Calculated properties

formula  space group  functional  density × phonon-limited electrical resistivity at 300 K [μΩ cm g/cm³]
AlGaMg2Li4  Cmm2  DFT (r2SCAN)  18.9